Simulation summary

Ba₂Mg₂O₂SeTe (P3m1) by PBEsol → E_form -2.0 eV per atom
Mg2ScZn (F-43m) by LDA → E_form -0.2 eV per atom
As₂S₂Se (R3̄m) by LDA → E_form -0.2 eV per atom
Ba₂ZnGe (Fm3̄m) by PBEsol → E_form -0.4 eV per atom
HfZrZnGa (I4̄m2) by RPA@r2SCAN → E_form -0.4 eV per atom
Cs₃F₂Cl (P3̄m1) by PBEsol → E_form -2.4 eV per atom
Mg₄Se₃Te (Cm) by HSE06 → E_form -1.3 eV per atom
CsNa2SbSeS3 (Cm) by r2SCAN → E_form -1.0 eV per atom
RbCdP (P6₃/mmc) by r2SCAN → E_form -0.5 eV per atom
MgZnTh₂N₄ (Pmm2) by PBEsol → E_form -1.2 eV per atom
V₅Ru (Cmmm) by HSE06 → E_form -0.3 eV per atom
AgScZr₂ (P4mm) by HSE06 (remark: doubtful: it includes the strain energy of another functional's geometry) → E_form -0.1 eV per atom
Li₂TlSbO₄ (I4̄2m) by HSE06 → E_form -1.5 eV per atom
SrNiAuGa (R3m) by r2SCAN → E_form -0.5 eV per atom
Rb₅KO₂Te (P4/mmm) by SevenNet-l3i5 (machine-learned potential) → E_form -1.0 eV per atom
NaNO₂ (sodium nitrite) (Imm2) by r2SCAN → E_form -0.9 eV per atom [experiment: formation enthalpy = -359.4 kJ/mol (298 K)]
SrGaAlS₄ (P4/nbm) by MS-PBEl → E_form -1.3 eV per atom
Sr3N2 (C2/m) by r2SCAN+D4 → E_form -0.7 eV per atom [experiment: Sr3N2 (phase not stated): formation enthalpy = -382 kJ/mol (298 K)]
NaAgH3 (I4/mmm) by PBEsol → E_form 0.0 eV per atom
MoRu₂ (Cmcm) by HSE06 → E_form 0.0 eV per atom
Zr₂V₃Al (R3̄m) by HSE06 (remark: doubtful: it includes the strain energy of another functional's geometry) → E_form -0.1 eV per atom
CoMo₃ (Immm) by SevenNet-l3i5 (machine-learned potential) → E_form 0.1 eV per atom
HfAg₂In (F4̄3m) by r2SCAN → E_form 0.0 eV per atom
ScMo₅ (P4/mmm) by PET-MAD-S 1.6 (machine-learned potential) → E_form 0.0 eV per atom